a regular Si-Si bond near the interface of SiO2 on Si0.5Ge0.5(001) strained to Si, 1.4 Å into the Si0.5Ge0.5 from interface 1, at a site bonded to 1 Ge + 1 O + 2 Si | DFT (r2SCAN) (remark: one site in one model; one charge is only metastable; the same calculation in HSE06 missed its lab check) | ε(+2/0) − E_VBM, Si0.5Ge0.5 -1.29 eV | ε(0/-1) − E_VBM, Si0.5Ge0.5 0.57 eV
interstitial H near the interface of pseudomorphic Si0.5Ge0.5 on Si(001), 4.1 Å into the Si from interface 1, bonded to 2 Si at charge +1, bonded to 1 Si at charge -1 | hybrid DFT (HSE06) (remark: one site in one model; this method missed its lab check) | ε(+1/-1) − E_VBM, Si0.5Ge0.5 0.27 eV | Ec − E(+1/-1), Si0.5Ge0.5 0.47 eV | (+1/-1) charge transition level above the Si VBM 0.78 eV | trap depth below the Si conduction band, +1/-1 transition 0.35 eV
Si dangling bond backed by two Si and one Ge near the interface of the HfO2/SiO2 stack on Si0.5Ge0.5(001) strained to Si, Si0.5Ge0.5 side, 0.6 Å from interface 1, i.e. the upper (001) face of Si0.5Ge0.5 meeting SiO2 | hybrid DFT (HSE06) (remark: one site in one model; this method failed its lab check on Si and SiC) | ε(0/-1) − E_VBM, Si0.5Ge0.5 0.30 eV | Ec − E(0/-1), Si0.5Ge0.5 0.44 eV | (0/-1) charge transition level above the a-SiO2 VBM 4.79 eV | (0/-1) charge transition level below the CBM of amorphous SiO2 2.68 eV | (0/-1) charge transition level above the a-HfO2 VBM 4.01 eV | (0/-1) charge transition level below the CBM of amorphous HfO2 1.55 eV